Calculations on gaseous FeCpH(CO) (name: carbonyl(cyclopentadienyl)hydridoiron) with B2GP-PLYP-D3(BJ)//ωB97X-D3(BJ) (remark: not checked against measurements) yield an adiabatic ionization energy (the cation is rearranged) of 6.91 eV.
With r2SCAN on r2SCAN+rVV10 geometries, we obtain for a surface Si atom (bonded to 3 Si, and to N of the adsorbate; 0.4 Å below the adsorbate-free surface's top heavy atom; one of 2 alike) beside intact adsorbed ZrCp(NMe2)3 on bare Si(100), with buckled dimers (p(2×2)) (coverage 0.85 per nm²) (remark: partly dissociated, with a bond stretched by over 18%) a Bader charge of Si (ground state) of 0.37 e and a Bader charge of Si (with the core hole, counting its charge) of -0.54 e.
Calculations on a two-atom system of uncharged Ti and W in free space (lowest electronic state found, spin-unrestricted) with scalar-relativistic r2SCAN yield a net number of unpaired spins (0.7 Å apart) of 0.00, a net number of unpaired spins (0.8 Å apart) of 0.00, a net number of unpaired spins (0.9 Å apart) of 0.00, a net number of unpaired spins (1 Å apart) of 0.00, a net number of unpaired spins (1.1 Å apart) of 0.00 and a net number of unpaired spins (1.2 Å apart) of 0.00.
With r2SCAN+rVV10, we obtain for the reaction Si-O + H2O → Si-OH + H-O of one molecule with one Si-O bond in amorphous SiO2 of ordinary density, built by bond switching (at one 1.64 Å bond picked for a low product, with the attacked Si bonded to 4 O, and the leaving O to 2 Si at an angle of 143° to the bond, in the product) (remark: the glass is a bond-switching model) a Bader charge of the attacked Si of 3.25 e, a Bader charge of the leaving O of -1.46 e, a Bader charge of the molecule's O of -1.48 e and a Bader charge of the transferred H of 0.66 e.
Calculations on *SiClI<sub>3</sub> → *SiI<sub>3</sub> + *Cl on t-MoSi<sub>2</sub>(112) (tetragonal phase, Si-terminated) with optB88-vdW//rev-vdW-DF2 (remark: the same calculation in rev-vdW-DF2 missed its lab check; an adsorbate has partly split; the barrier may be far too high, as the path may not begin at the reactant's lowest pose; DFT didn't follow the whole path; an earlier saddle may be higher) yield an activation barrier from the adsorbed reactant of 0.81 eV.
With PBEsol on r2SCAN geometries, we obtain for vacancy-mediated nickel diffusion on the tantalum sublattice in tetragonal N3 Ta4 (I4/mmm, no. 139) (an ordered alloy) (remark: not checked against measurements) a solute-vacancy binding energy (positive if they attract) of 0.41 eV.
With r2SCAN+rVV10, we obtain for wurtzite GaN co-doped with Ca (4.17% of cation sites) and Si (4.17% of cation sites) (stress-free, one quasi-random Ga44Ca2Si2N48 cell, single domain) (remark: this method missed its lab check) a piezoelectric constant d33 of 3.0 pm/V, a piezoelectric constant d31 of -1.6 pm/V, a piezoelectric constant d15 of -3.6 pm/V and a piezoelectric constant d33,f of a clamped film (along c) of 2.16 pm/V.
With PBE0-D3(BJ), we obtain for gaseous Zn(allyl)Cl a shortest Zn-C distance (centre to ligand) of 1.932 Å, a longest Zn-C distance (centre to ligand) of 3.745 Å, a Zn-Cl distance (centre to ligand) of 2.091 Å, an intrinsic atomic orbital charge on the central Zn of 1.23 e and a Bader charge on the central Zn of 0.93 e.
Calculations on wurtzite GaN co-doped with Ca (8.33% of cation sites) and Zr (8.33% of cation sites) ((0001) film at 0% biaxial strain, one quasi-random Ga40Ca4Zr4N48 cell, single domain) with DFT-PBEsol (remark: the same calculation in r2SCAN+rVV10 missed its lab check) yield a piezoelectric constant d33,f of a clamped film (along its normal) of 4.01 pm/V.
With B2GP-PLYP-D3(BJ)//ωB97X-D3(BJ), we obtain for gaseous SiF3(NEtMe) (name: (ethylmethylamino)trifluorosilane) (remark: not checked against measurements) a vertical ionization energy of 9.41 eV and an adiabatic ionization energy of 8.79 eV.
With LAK on r2SCAN geometries, we obtain for a Ga atom (neighbours O at 1.88, 1.94, 2.08 and 2.31 Å; nearest metal Ga at 2.99 Å; 1.89 Å from the defect) with the most spin in its sphere at an O vacancy (charge +1; the missing O was bonded to 3 Ga; nearest metals Ga at 1.9 Å, Ga at 2.3 Å, Ga at 2.9 Å, Ga at 3.2 Å and Ga at 3.5 Å) in amorphous Ga<sub>2</sub>O<sub>3</sub> (remark: not checked against measurements; a learned potential made the glass; the isotropic part lacks core polarization; this form is never the stable one in HSE06) an isotropic ⁶⁹Ga hyperfine coupling of 4160 MHz, a principal ⁶⁹Ga hyperfine value (smallest in size) of 4079 MHz, a principal ⁶⁹Ga hyperfine value (middle in size) of 4081 MHz and a principal ⁶⁹Ga hyperfine value (largest in size) of 4319 MHz.
With r2SCAN + T-matrix and Boltzmann transport, we obtain for Ta on In's site in zinc-blende InP (F-43m) (neutral, 2 unpaired electrons, 1e20 defects/cm³, 300 K, relaxation-time approximation) (remark: this method missed its lab check; leaves out scattering by the defect's spin or reorientation) a phonon frequency (below which 50% of the heat is carried) of 1.4 THz and a phonon mean free path (below which 50% of the heat is carried) of 410 nm.
With optB88-vdW//rev-vdW-DF2, we obtain for the reaction Mo((CH3)3CN)2(N(CH3)2)2* → Mo((CH3)3CN)(N(CH3)2)2* + (CH3)3CN* on Si-terminated Mo3Si(110) (remark: this method puts whole depositions too far uphill) a reaction energy (each species adsorbed separately) of -0.71 eV.
With hybrid DFT (HSE06), we obtain for Cl_i in a-In-Ga-Zn-O (In:Ga:Zn = 4:1:1) (at a site where it rests at charge -1 as a chloride ion, with Cl bonded to Zn at 2.31 Å, Zn at 2.52 Å, In at 2.63 Å, Fermi level at the conduction band minimum, against ½Cl2) (remark: a learned potential made the glass; not checked against measurements; one site in one model; includes a lasting rearrangement of the glass) a formation energy (charge -1) of -0.86 eV.
Calculations on the aqueous conversion of [ZrF2(H2O)6]²⁺ (dodecahedral, singlet) to [ZrF2(H2O)5]²⁺ (capped trigonal prismatic, singlet) (balanced by liquid water) with r2SCAN-D4/SMD//B3LYP-D4 with no outer waters (remark: not checked against measurements) yield a standard Gibbs energy change at 25 °C of 5.2 kJ/mol.
Calculations on the loss of Cl⁻ from Mg(SiH<sub>3</sub>)Cl on gas-phase electron attachment to leave neutral Mg(SiH<sub>3</sub>) with CCSD(T)//ωB97X-D3(BJ) (remark: not checked against measurements) yield a thermochemical threshold energy at 0 K of 1.35 eV.